{"formula": "SiF3-OSi(OH)3 cluster model of SiO2 at the first transition state of silicon–oxygen bond scission by OH⁻ in water", "case": "2 further explicit waters, etchant at 1 mol/L, associative path; at this point: Si-O forms and H transfer", "xc": "B3LYP-D4/C-PCM", "Si-O distance (bond to the leaving group) [Å]": 1.587, "magnitude of the imaginary frequency [cm-1]": 64, "Si-O distance (forming bond) [Å]": 2.451, "angle between the forming bond and the bond to the leaving group [degrees]": 84}
{"formula": "hydroxylated hexagonal La2O3(0001) surface at a coverage of 10.0 OH nm⁻²", "case": "C atom (in C7H11HfN; bonded to H, 2 C and Hf; one of 5 alike) of the adsorbed product of the step O-H* + O-Hf(C5H5)(NMe2)2* → (O)2Hf(C5H5)(NMe2)* + HNMe2 (earlier: HfCp(NMe2)3 binds at O-H and loses NMe2 as HNMe2), coverage 0.83 per nm²", "xc": "HSE06 ΔSCF on r2SCAN+rVV10 geometries", "remark": "its lab check passed, but had no case like this; one of several forms of this termination; the surface is metastable, as it has a lower form; the product may have lower forms; a little less sure, as it converged slowly", "core-level C 1s binding energy (from the vacuum level of the adsorbate-free surface, calibrated to one measured line) [eV]": 288.89}
{"formula": "non-crystalline In-Zn oxide of metal composition In:Zn = 1:1", "case": "O atom (bonded to 2 In and 2 Zn; 3.13 Å from the defect) at interstitial H (charge -1; as a hydroxyl; nearest metals In at 2.5 Å, In at 2.7 Å, In at 2.8 Å, In at 2.8 Å and In at 3.1 Å)", "xc": "r²SCAN", "remark": "such values missed their lab check; a learned potential made the glass; it may ionize in a larger cell; metals trap two of the electrons, and in HSE06 such forms are almost never as stable as charge +1", "quadrupole coupling C_Q of ¹⁷O [MHz]": 2.10, "field-gradient asymmetry η": 0.35}
{"formula": "a-Zn2SiO4", "case": "reaction Zn-O + HF → Zn-F + H-O of one molecule with one Zn-O bond, at one 1.95 Å bond picked as typical, with the attacked Zn bonded to 4 O, and the leaving O to 1 Si and 2 Zn at angles of 109° and 135° to the bond", "xc": "transition-state theory on r2SCAN+rVV10", "remark": "not checked against measurements; a learned potential made the glass; other bonds change too; includes the molecule's move from another atom, where it may react more easily; rough, as the saddle's unstable mode wasn't resolved; the attacked bond doesn't fully break; a higher saddle may lie on the way; no tunnelling or back reaction", "log10 of the prefactor in s⁻¹ (including the zero-point term, 25 °C)": 12.0, "log10 of the prefactor in s⁻¹ (including the zero-point term, 400 °C)": 12.3, "log10 of the prefactor in s⁻¹ (including the zero-point term, 900 °C)": 12.4}
{"formula": "reaction (CH3)3CNH2* → (CH3)3CNH* + H* on Mo(110) with 1.1 toluene per nm² preadsorbed", "case": "1.75 nm² cell", "xc": "harmonic transition-state theory on optB88-vdW//rev-vdW-DF2", "remark": "the same calculation in rev-vdW-DF2 missed its lab check on clean surfaces' barriers; any barrier to entering the layer is left out; may be too fast, as any rise to the separated fragments isn't counted", "log10 of the reaction probability per collision from the gas (300 °C, if the layer doesn't block it)": 0.0}
{"formula": "aqueous cleavage of the Si-O bond of Si(CH3)3-OSi(OH)3 (a cluster model of a silylated oxide or low-k film) by two HF", "case": "3 further explicit waters, etchant at 1 mol/L, its parts already together, direct path with no adduct", "xc": "ωB97M-V/C-PCM//B3LYP-D4", "remark": "this method missed its lab check", "Gibbs energy of the reactant complex relative to the separated reactants (25 °C) [kJ/mol]": 27.3}
{"formula": "amorphous InGaZnO4 with 6.9 OH per nm²", "case": "band of the antisymmetric deformation of CH3 bonded to Si (6 modes per cell) at the reacting site after the step O-H* + SiMe3(NMe2) → O-SiMe3* + HNMe2, 1.2 nm² cell", "xc": "rev-vdW-DF2", "remark": "not checked against measurements; one small patch, and a learned potential made the glass; the product may have lower forms", "infrared intensity (per cell, field normal to the surface) [km/mol]": 4.2}
{"formula": "non-crystalline Ga-Zn oxide of metal composition Ga:Zn = 1:5", "case": "Ga atom (bonded to 4 O; 3.96 Å from the defect) at interstitial H (charge +1; as a hydroxyl; nearest metals Zn at 2.5 Å, Zn at 2.5 Å, Zn at 2.6 Å, Zn at 2.8 Å and Zn at 2.9 Å)", "xc": "r²SCAN", "remark": "such values missed their lab check; a learned potential made the glass; includes a lasting rearrangement of the glass", "quadrupole coupling C_Q of ⁷¹Ga [MHz]": 18.4, "field-gradient asymmetry η": 0.73}
{"formula": "SiO2 with an underlying Si3N4 layer", "case": "Si dangling bond (backed by two N and one O) with As in place of the Si (charge -2; at the interface; nearest its centre are As at 0.0 Å, N at 1.8 Å and O at 1.9 Å) in a stack", "xc": "PBEsol on HSE06 geometries", "remark": "atoms' shifts narrowly missed their lab check; one small model of the interface", "initial-state N 1s binding-energy shift caused by the defect (one atom 1.8 Å from the defect's centre) [eV]": -1.22, "initial-state O 1s binding-energy shift caused by the defect (one atom 1.9 Å from the defect's centre) [eV]": -1.85, "initial-state Si 2p binding-energy shift caused by the defect (one atom 2.5 Å from the defect's centre) [eV]": -1.33, "initial-state O 1s binding-energy shift caused by the defect (one atom 2.8 Å from the defect's centre) [eV]": -1.91, "initial-state O 1s binding-energy shift caused by the defect (one atom 3.0 Å from the defect's centre) [eV]": -1.43, "initial-state Si 2p binding-energy shift caused by the defect (one atom 3.0 Å from the defect's centre) [eV]": -1.30}
{"formula": "decomposition of SiCl3OH* to SiCl3* + OH* on t-WSi2(112) with Si termination and a precoverage of 12.9 O/nm²", "case": "1.24 nm² cell", "xc": "RPBE//rev-vdW-DF2", "remark": "not checked against measurements; the surface itself rearranges; it may split as it lands; the layer rearranges into a higher form than its reference, and a lower one may exist; may include a further rebuilding of the surface", "reaction energy (each species adsorbed separately) [eV]": 0.07}
{"formula": "bare Ni(111)", "case": "surface Ni atom (bonded to 9 Ni, and to Zn of the adsorbate; level with the adsorbate-free surface's top heavy atom; one of 3 alike) beside the adsorbed product of the step ZnEt2 → ZnEt* + Et*, coverage 1.20 per nm²", "xc": "r2SCAN ΔSCF on r2SCAN+rVV10 geometries", "remark": "its lab check passed, but had no case like this; its calibration, in a metal, may not carry over; the product may have lower forms; about the mean of a spin-split line", "core-level Ni 2p3/2 binding energy (from the Fermi level, calibrated to one measured line) [eV]": 851.98}
{"formula": "rhodium cluster containing 5 atoms on alpha-cristobalite SiO2(101), single silanol density 4.9 per nm²", "case": "lowest form found, unreacted with the surface", "xc": "r2SCAN+rVV10", "remark": "this method missed its lab check; may include a change of the surface itself; the intact adatom is only metastable; rests on an intact structure that is metastable against reacting with the surface", "binding energy per atom against isolated adatoms (positive if bound) [eV]": 1.69, "energy to detach one atom as an isolated adatom [eV]": 2.39}